Computed values

crystal	case	method	remark	NQCC C_Q for ²H [MHz]	quadrupolar asymmetry parameter η_Q
amorphous In-Ga-Zn oxide (In:Ga:Zn = 3:1:1)	H atom (neighbours In at 1.80 Å (which has 5 O), In at 2.02 Å (4 O); nearest O at 2.56 and 2.85 Å) at an O vacancy holding one H (charge -1; as H on metal; the missing O was bonded to 3 In; nearest metals In at 1.8 Å, In at 1.9 Å, In at 2.1 Å, Ga at 3.5 Å and In at 3.7 Å)	r²SCAN	such values missed their lab check, which had only other elements; a learned potential made the glass; it may ionize in a larger cell; metals trap two of the electrons, and in HSE06 such forms are almost never as stable as charge +1	0.060	0.19